* amorphous SiO2 with 4.1 OH per nm², etch step (*O)2SiF(OH) + HF(g) + NH3(g) → (*O)SiF2(OH) + *OH + NH3(g) (HF breaking the Si-O back bond, with NH3 as the proton's relay), at a site where one Si atom starts bonded to F at 1.59, O at 1.59, O at 1.61, O at 1.63 Å, 1.45 nm² cell: r2SCAN+rVV10 (remark: one patch of a glass that a learned potential made; one site of one small amorphous model; the reference surface relaxed to a lower form; the surface is metastable, as it has a lower form) zero-point energy contribution to the activation energy from the adsorbed state -0.02 eV, ΔZPE of the transition state relative to the separated reactants 0.13 eV, ZPE correction to ΔE_coads of both molecules before reaction 0.15 eV, ZPE correction to the reaction energy (separated reactants → separated products) 0.08 eV
* Si(001)-(2×1) with no spectator adsorbates around the reaction site, reaction SiHCl* → SiH* + Cl* (decomposition of an adsorbed fragment; the group's Cl moves to a surface Si atom that is two bonds from its site) bridging the two atoms of one dimer (Si and Si), 2.36 nm² cell: r2SCAN+rVV10 zero-point correction to the activation barrier -0.03 eV, ΔE_ZPE of the reaction -0.01 eV
* β-Si3N4(10-10) surface with 4.5 NH2 groups and 4.5 NH groups per nm², etch step (*N)3Si(NH2) + HF(g) + NH3(g) → (*N)3SiF + NH3(g) + NH3(g) (HF replacing NH2, with NH3 as the proton's relay), 1.32 nm² cell: r2SCAN+rVV10 zero-point correction to the activation barrier (from an intermediate) -0.03 eV, ΔZPE (separated reactants → TS) 0.16 eV, vibrational zero-point term in the energy of co-adsorption of both unreacted molecules 0.17 eV, ZPE correction to the reaction energy (separated reactants → separated products) 0.03 eV
* Ge(100)-(2×1), with one H on each dimer atom, etch step (*Ge)2(*GeH)GeH + HF(g) + H2O(g) → (*Ge)2GeHF + *GeH2 + H2O(g) (HF breaking the Ge-Ge dimer bond, with H2O as the proton's relay), 1.28 nm² cell: r2SCAN+rVV10 zero-point contribution to the activation barrier measured from the adsorbed reactant -0.06 eV, ΔZPE (separated reactants → TS) 0.09 eV, vibrational zero-point term in the energy of co-adsorption of both unreacted molecules 0.15 eV, ZPE correction to the reaction energy (separated reactants → separated products) 0.01 eV
* Si0.5Ge0.5(100)-(2×1) with its dimer atoms each bearing one H, etch step (*Ge)2(*SiH)GeH + Cl2(g) → (*Ge)2GeHCl + *SiHCl (Cl2 breaking the Ge-Si dimer bond), 1.22 nm² cell: r2SCAN+rVV10 (remark: one random arrangement of the alloy) zero-point energy contribution to the activation energy from the adsorbed state 0.00 eV, ΔZPE of the transition state relative to the separated reactants 0.00 eV, zero-point vibrational energy correction to the adsorption energy before reaction 0 eV, zero-point energy correction to the reaction energy, from separated reactants to product 0.05 eV
* bare HfO2(-111) slab of the monoclinic polymorph, reaction SiMe3(NMe2) → SiMe3* + NMe2* (dissociative adsorption), 1.31 nm² cell: r2SCAN+rVV10 ZPE contribution to the surface reaction barrier E_a, referenced to the adsorbed reactant -0.02 eV, ZPE(TS) − ZPE(separated reactants) -0.02 eV, ΔE_ZPE of adsorption, prior to reaction -0.01 eV, zero-point energy correction to the reaction energy from the separated reactants to the product 0.00 eV
* bare amorphous InGaZnO4, reaction Ta(NMe2)5 → Ta(NMe2)4* + NMe2* (dissociative adsorption), 1.16 nm² cell: r2SCAN+rVV10 (remark: one patch of a glass that a learned potential made; other bonds change too) ZPE contribution to the surface reaction barrier E_a, referenced to the adsorbed reactant 0.00 eV, ZPE(TS) − ZPE(separated reactants) 0.01 eV, zero-point energy correction to the reaction energy from the separated reactants to the product 0.02 eV
* Si(001) surface with a 2×1 surface unit cell and H termination, reaction H* + H* → H2(g) (recombinative desorption) at neighbouring atoms of two dimers in one row (Si-H and Sn-H), 2.36 nm² cell: r2SCAN+rVV10 zero-point correction to the activation barrier -0.05 eV, ZPE correction to the reaction energy, with separated products as the final state -0.13 eV